| compound | method | nearest-neighbor Ir distance at the lowest-energy site [angstrom] | zad − z_top(clean) at the lowest-energy site [angstrom] | Bader charge at the lowest-energy site [e] | adatom local spin magnetic moment, magnitude, by Hirshfeld analysis at the energetically most favourable site [μ_B] |
|---|---|---|---|---|---|
| a single H adatom on Ir(111) | r²SCAN+rVV10 | 1.59 | 1.67 | -0.06 | 0.00 |